Computed values

bare rutile TiO2(110), reaction Ti(acac)2* + Hacac(g) → Ti(acac)3* + H* (on O) at a top Ti atom (originally bonded to 5 O), 1.15 nm² cell by rev-vdW-DF2//r2SCAN+rVV10 (remark: not checked against measurements; a state may be metastable; crowded by its periodic images; sensitive to the slab's thickness) -> energy change on ligand uptake -1.01 eV
CH3C(O)O(ads) → CH3CO(ads) + O(ads) on the Cu(111) surface by rev-vdW-DF2 -> C–O distance in the transition state, breaking bond 2.07 Å, abs(ν_imag) at the TS, rigid slab 193 cm⁻¹, net charge on the adsorbate at the saddle point (Bader partitioning) -1.03 e, ZPE(TS) − ZPE(reactant state) -0.08 eV